DFT results

ωB97M-V//ωB97X-D3(BJ) predicts that gaseous Mn(OAc) (name: (acetato)manganese) has a Mn 4s weight in the hole orbital created by vertical ionization of 76 %, an O 2p weight in the hole orbital created by vertical ionization of 9 %, a portion of the vertically ionised orbital falling outside the shells occupied in the free atoms of 12 % and an rms radius of the orbital vacated by ionization without geometry relaxation of 1.8 Å.
ωB97M-V//ωB97X-D3(BJ) predicts that gaseous MnCp (name: (cyclopentadienyl)manganese) has a Mn 4s weight in the hole orbital created by vertical ionization of 87 %, a portion of the vertically ionised orbital falling outside the shells occupied in the free atoms of 8 % and an rms radius of the orbital vacated by ionization without geometry relaxation of 1.8 Å.